## KH₄WNS₄ (I4̄, no. 82)
optPBE-vdW results
lowest ω_opt(Γ) (< 0 if imaginary): 42.51 1/cm